First-principles data

## La2LuIr (Pnma), no spin
DFT-r2SCAN results
ΔHf: -0.53 eV/atom

## NaScSi2O6 (Pbcn)
DFT-r2SCAN results
ΔHf: -3.15 eV/atom

## HfGeTe (P4/nmm)
DFT-r2SCAN results
ΔHf: -0.76 eV/atom

## NaLiTa2O6 (R3), no spin
DFT-r2SCAN results
ΔHf: -2.87 eV/atom

## LaPO4 (P6222)
DFT-r2SCAN results
density: 3.97 g cm⁻³
decomposition energy ΔEd (compound minus competing phases): 36 meV per atom
E_coh: 6.38 eV/atom
experimental value: LaPO4 (monazite, P21/c): density = 5.08 g/cm³ (calculated from cell)

## LiFeSiO4 (Pc)
r2SCAN+U results
computed band gap: 3.25 eV

## KNa2PO4 (I-42m)
DFT-r2SCAN results
V/N: 13.8 Å^3/atom

## Ti5Pt3C (P6_3/mcm)
DFT-r2SCAN results
V/N: 14.6 Å^3/atom

## LaNiSn (Pnma)
DFT-r2SCAN results
density: 7.81 g cm⁻³
decomposition energy ΔEd (compound minus competing phases): 3 meV per atom
E_coh: 4.60 eV/atom
DOS at the Fermi level: 0.68 per eV per atom

## Po2S3 (Pnma)
r2SCAN+rVV10 results
V/N: 28.6 Å^3/atom

## Cs3SbS3 (P2_13), gap: HSE06, wavelength: 589, thickness: 500
an independent-particle absorption spectrum (r2SCAN+rVV10, shifted to HSE06's gap) results
polarization-dependent absorption edge shift: 0.00 eV
abs. coeff. (589 nm): 0.00 per μm
optical anisotropy Δn (589 nm): 0.000

## LiY2Al3 (P6_3/mmc)
DFT-r2SCAN results
density: 3.59 g cm⁻³
decomposition energy ΔEd (compound minus competing phases): 12 meV per atom
E_coh: 3.87 eV/atom
DOS at the Fermi level: 0.45 per eV per atom

## YCr3Ti4O12 (Im-3)
r2SCAN+U results
remark: the magnetic order is undecided
net magnetization: 0.25 μ_B/atom

## Mo2IrB6 (Cmcm)
DFT-PBE results
ΔHf: -0.36 eV/atom

## LiAc2TaO6 (C2/m)
DFT-r2SCAN results
V/N: 13.3 Å^3/atom

## Ba2ZrSnO6 (P4/mmm)
G0W0 with the Wannier-Mott model (from r2SCAN) results
G0W0-BSE energy of the first direct exciton: 4.58 eV